Simulation summary

We ran r2SCAN meta-GGA on cubic Os₂VGe in Fm3̄m, #225 and found that its G-modulus is 123 GPa and its modulus of elasticity is 323 GPa.
When orthorhombic MnFeHfN₃ in Pnma, #62 (treated as non-magnetic) is calculated with r2SCAN meta-GGA, the D_calc is 9.53 g cm⁻³, the energy of cohesion is 5.42 eV atom⁻¹ and the N(EF) is 0.369 per eV per atom.
We ran r2SCAN meta-GGA on rhombohedral Lu₆CdSnO₁₂ in R3, #146 and found that its G-modulus is 72 GPa and its modulus of elasticity is 188 GPa.
When orthorhombic YGa₄N₅ in Cmc2₁, #36 is calculated with r2SCAN meta-GGA, the formation energy from the elements is -0.86 eV atom⁻¹.
We ran r2SCAN+U+rVV10 on hexagonal NiSiO₃ in P6̄2m, #189 (treated as non-magnetic) and found that its volume is 12.8 Å^3/atom.
When monoclinic LiNiO₂ in C2/c, #15 is calculated with r2SCAN+U, the K0 is 136 GPa.
We ran r2SCAN+rVV10 on triclinic Cu₈Te₆F₉ in P1, #1 (treated as non-magnetic) and found that its formation energy from the elements is -1.10 eV atom⁻¹.
We ran diffusion Monte Carlo on cohesion (with LDA's fixed nodes, against r2SCAN) on CaC2-type BaC₂ and found that its cohesive energy correction ΔE_coh from diffusion quantum Monte Carlo is -0.03 eV atom⁻¹.
When orthorhombic SrLa₂GeO₆ in Pna2₁, #33 (treated as non-magnetic) is calculated with r2SCAN+U, the formation energy from the elements is -3.23 eV atom⁻¹.
We ran r2SCAN+rVV10 on monoclinic Sn₂MoO₄ in P2₁/c, #14 and found that its volume is 15.6 Å^3/atom.
When tetragonal VCo₄ (110) in I4/m, #87 is calculated with r2SCAN meta-GGA, the γ_surf is 2.81 J/m².
We ran r2SCAN meta-GGA on the (30-31) surface of hexagonal Mn3Ge in P63/mmc and found that its γ_surf is 1.31 J/m².
When triclinic TcCCl₇ in P1̄, #2 is calculated with r2SCAN+rVV10, the D_calc is 2.81 g cm⁻³, the energy relative to the most stable decomposition products is 6 meV atom⁻¹ and the energy of cohesion is 3.32 eV atom⁻¹.
When triclinic Mg₂ScCr₃O₆(CO₃)₂ in P1, #1 is calculated with r2SCAN meta-GGA (remark: the magnetic order is undecided), the magnetization M is 0.00 μ_B/atom.
When hexagonal Na₆Cd₂O₂(O₂)₃ in P6̄m2, #187 is calculated with r2SCAN+rVV10, the formation energy from the elements is -1.19 eV atom⁻¹.
When triclinic ZrSeF₂ in P1̄, #2 is calculated with r2SCAN+rVV10, the D_calc is 5.11 g cm⁻³, the energy relative to the most stable decomposition products is 40 meV atom⁻¹ and the energy of cohesion is 5.72 eV atom⁻¹.
When CuO in P4/mbm is calculated with r2SCAN+U, the calculated energy gap is 0.56 eV.
When orthorhombic SrSiB₂O₆ in P2₁2₁2₁, #19 is calculated with r2SCAN meta-GGA, the D_calc is 3.52 g cm⁻³ and the energy of cohesion is 6.51 eV atom⁻¹.
We ran r2SCAN+rVV10 on Au5BO4 in P2/c and found that its volume is 14.0 Å^3/atom.
When monoclinic Mn₂MoTc₂F₁₅ in Cc, #9 is calculated with r2SCAN+U, the volume is 13.8 Å^3/atom.
We ran HSE06 hybrid DFT on Hf2NbO6 in P21/c and found that its magnetization M is 0.00 μ_B/atom.
We ran r2SCAN meta-GGA on hexagonal MnFe₆Ga (303̄1) in P6̄m2, #187 and found that its γ_surf is 2.05 J/m².
When hexagonal SrHgSn in P6₃mc, #186 is calculated with r2SCAN+rVV10, the G-modulus is 28 GPa and the modulus of elasticity is 70 GPa.
When monoclinic Cr₂SnO₅ in C2/c, #15 is calculated with r2SCAN+U+rVV10, the D_calc is 6.02 g cm⁻³ and the energy relative to the most stable decomposition products is 35 meV atom⁻¹.
We ran r2SCAN meta-GGA on orthorhombic TaMo₂GaB₄ in Pmmm, #47 and found that its G-modulus is 102.8 GPa and its modulus of elasticity is 274 GPa.
When tetragonal PtBe in P4/mmm, #123 is calculated with r2SCAN meta-GGA, the K0 is 227 GPa.
We ran r2SCAN meta-GGA on the (151) surface of Ni9Sn in Cmmm and found that its γ_surf is 1.76 J/m².
When cubic Na₈LiV₄Mn₃H₂₄ in Pm3̄m, #221 is calculated with r2SCAN+rVV10, the volume is 10.1 Å^3/atom.
When rhombohedral MnZrO₃ in R3c, #161 is calculated with r2SCAN meta-GGA, the volume is 12.1 Å^3/atom.
We ran diffusion Monte Carlo on cohesion (with LDA's fixed nodes) on trigonal Li₄CaSeI₄ in P3m1, #156 and found that its E_coh (DMC) is 3.18 eV atom⁻¹.
We ran r2SCAN+U on orthorhombic AgFe₄F₁₄ in Pnnm, #58 and found that its formation energy from the elements is -2.38 eV atom⁻¹.
When the (20-21) surface of CrAs in P63/mmc is calculated with r2SCAN meta-GGA, the γ_surf is 1.47 J/m².